DFT results

| formula | symmetry | system | functional | result | observed |
|---|---|---|---|---|---|
| orthorhombic perovskite LaVO₃ | - | double counting: following, bands: r2scan, kelvin: 600, wavelength: 633 | r2SCAN+DMFT at 600 K with a U on the anions | DMFT reflectance at 633 nm 10 %; absorption coefficient at a wavelength of 633 nm from dynamical mean-field theory 2.3 per μm; photon energy at α = 5 × 10⁴ cm⁻¹ for an insulator in DMFT 3.1 eV; solar-weighted absorptance of the 200-nm-thick insulator film from dynamical mean-field theory 35 % | - |
| orthorhombic Ag2 S4 Si1 Sr1 | No. 23 | - | r2SCANh | theoretical VBM–CBM gap 1.77 eV | Ag2 S4 Si1 Sr1 (tetragonal, I-42m): band gap 2.08 eV |
| cubic Pd1 Sn1 Th1 | No. 216 | - | r2SCAN with the gap of HSE06, with independent particles | imaginary part of the film's refractive index at 365 nm 2.08; index of refraction of the film at 365 nm 3.06 | - |
| orthorhombic Ga6 S4 Se4 Te1 | No. 59 | - | HSE06+D3 | E_form -0.65 eV atom⁻¹ | - |